Calculated properties

| compound | space group | functional | remark | energy of mixing from HgGa2Se2 and HgAl2Se2 in the C2/m structure [meV/atom] |
|---|---|---|---|---|
| monoclinic GaAlHgSe<sub>2</sub> | C2/m | HSE06 hybrid DFT | doubtful: it includes the strain energy of another functional's geometry | -13.42 |